GaAl5P6 (R3), neutral Al vacancy (site 2 of 3), 48-atom cell by evGW0@r2SCAN => calculated largest gap near E_F 1.479 eV, calculated highest occupied to lowest unoccupied eigenvalue gap 0.857 eV